Computed values

With the study of a defect (r2SCAN+rVV10, against HSE06's band edges), we obtain for interstitial Fe in Sn5Se4 (space group P21/c) a defect formation energy (DFE) with E_F at the center of the band gap, under defect-favoring growth conditions of 1.02 eV and a formation energy of the interstitial with the Fermi level at midgap, referenced to the pure element of 1.02 eV.
With r2SCAN, we obtain for La2PtCu (space group Pmc21) a bulk modulus K of 70 GPa.